Calculated properties

Formula; Space group; System; Theory; Remark; Result
manganese iron telluride (MnFe3Te4); P-42m; -; DFT (PBEsol); -; heat of formation 0.09 eV/atom
Y2Pt3Pd3; Pmmm; -; DFT (PBEsol); -; volume per atom 16.7 Å³ per atom
AuVF6; R-3; on the lattice of AgVF6; HSE12; doubtful: it relaxed to a cell whose proportions differ from the given one's by over 8%; computed lowest direct band-gap energy E_dir 2.533 eV
YH3; Pmmn; -; DFT (PBEsol); -; hole effective mass (harmonic mean over directions) 0.300 mₑ